Simulation summary

La3O4I in P4/mmm | DFT (r2SCAN) (remark: without LO-TO splitting) | highest phonon wavenumber at q = 0 (without LO–TO splitting): 513 cm-1
SnTiGe2Te2 in P4mm | hybrid DFT (HSE06) (remark: without LO-TO splitting) | highest phonon wavenumber at q = 0 (without LO–TO splitting): 226 cm-1